In$_2$Se$_5$ [I4/m] / DFT-HSE06 / computed widest gap near the Fermi level: 2.026 eV / computed gap between filled and empty levels: 2.026 eV
ilmenite NiTiO$_3$ [R$\bar{3}$] / DFT-r2SCAN (remark: not the ground state) / computed widest gap near the Fermi level: 2.163 eV / computed gap between filled and empty levels: 2.163 eV
ZnN$_6$ [P1], phosphorus-for-nitrogen substitution (site 5 of 8), 1 in 24 / DFT (LDA) / computed widest gap near the Fermi level: 2.305 eV / computed gap between filled and empty levels: 2.305 eV
chalcopyrite ZnGeAs$_2$ [I$\bar{4}$2d] / DFT-HSE06 / computed widest gap near the Fermi level: 1.033 eV / computed gap between filled and empty levels: 1.033 eV [expt.: band gap 1.15 eV (chalcopyrite, 300 K)]
In$_2$Ga$_3$AlAs$_6$ [P2] / DFT-HSE06 / computed widest gap near the Fermi level: 1.109 eV / computed gap between filled and empty levels: 1.109 eV
HPbOI [C2/m] / optB86b-vdW / computed widest gap near the Fermi level: 2.164 eV / computed gap between filled and empty levels: 2.164 eV
VS2N3Br2 [P-1], neutral Br vacancy (1-fold site), 32-atom cell / HSE06+D3(BJ) (remark: doubtful: the cells may be in different spin or electronic states, so their differences needn't come from the stated change) / computed widest gap near the Fermi level: 1.418 eV / computed gap between filled and empty levels: 1.418 eV
chalcopyrite CuAlSe$_2$ [I$\bar{4}$2d] / HSEsol / computed widest gap near the Fermi level: 2.288 eV / computed gap between filled and empty levels: 2.288 eV [expt.: band gap 2.7 eV (chalcopyrite, direct)]
In$_8$Te$_2$Se$_3$S$_3$ [Pm], neutral selenium on the sulfur site (site 2 of 3), 32-atom cell / evGW0@r2SCAN / computed widest gap near the Fermi level: 1.336 eV / computed gap between filled and empty levels: 1.336 eV
SrAl2As2 [P63/mmc], neutral Sr interstitial, 40-atom cell / DFT-HSE06 / computed widest gap near the Fermi level: 0.499 eV / computed gap between filled and empty levels: 0.499 eV
Sn$_2$Pt$_2$S$_5$Se$_3$ [Pm], neutral vacancy on the selenium sublattice (site 2 of 3), 24-atom cell / evGW0@r2SCAN / computed widest gap near the Fermi level: 0.806 eV / computed gap between filled and empty levels: 0.806 eV
Ba$_2$TaN$_3$ [C2/c], phosphorus-for-nitrogen substitution (site 1 of 4), 1 in 12 / DD-r2SCANH / computed widest gap near the Fermi level: 2.984 eV / computed gap between filled and empty levels: 2.984 eV